Simulation summary

Formula & Space group & Functional & Result \\
\hline
tetragonal C$_{7}$H$_{8}$N$_{2}$ & I-4 & r²SCAN+rVV10 shifted to the HSE06 gap & ordinary refractive index at 589 nm 1.80; refractive index n$_{c}$ at 589 nm 1.90 \\
triclinic CuLu$_{3}$O$_{6}$ & P-1 & r²SCAN shifted to the HSE06 gap & real part of the refractive index at 589 nm with the electric field 33° off the a axis 2.06; n(589 nm) at 33° from c 2.73; RI at 589 nm (vibration direction 27° from b) 2.76 \\